Simulation summary

| Formula | Symmetry | Case | Functional | Remark | E(0/-) - E_VBM [eV] | E_CBM - E(0/-) [eV] |
|---|---|---|---|---|---|---|
| α-quartz SiO2 | P3221 | Tc on Si's site, net spin 3 μB at charge 0 and 4 μB at charge -1 | HISS | this method missed its lab check | 5.44 | 3.54 |